Computed values

bilayer of GaSe-type Ga2SSe (Se-Ga-Ga-S from the bottom) on H-MoTe2 in AbA CbbC stacking, stacking sequence read from the bottom up, capital letters denote anions, lattice-matched by strain; optB86b-vdW (remark: not checked against measurements; sensitive to the choice of valence shells); energy relative to AbA BaaB stacking 15.85 meV per unit cell; interlayer separation measured between the facing planes of atoms 3.412 Å